Calculated properties

Task: estimate the r2SCAN result for NaLiSb2Se4 in Pmm2 (-1% axial strain in the [001] direction).
Answer: lattice parameter a 4.090 Å, unit-cell edge length b 5.703 Å, unit cell dimension c 8.449 Å, density 4.966 g/cm³, average nearest-neighbor distance ⟨dNN⟩ 2.767 Å and d_min(Li–first shell) 2.690 Å

Q: What does GFN1-xTB (tight binding) give for In2PAs in P-4m2 (-1% uniaxial strain along [001])?
A: The lowest zone-centre optic mode frequency (negative when imaginary) is 32.09 cm-1.

Task: estimate the PET-OMAD-S (machine-learned potential) result for SnIn2Te4 in I-4m2 (remark: without LO-TO splitting).
Answer: highest Γ-point phonon frequency 157 cm-1

Measurements on NbO2 (I41/a) find a bulk modulus of 235 GPa.
Task: estimate the r2SCAN result for rutile NbO2.
Answer: compression modulus 259 GPa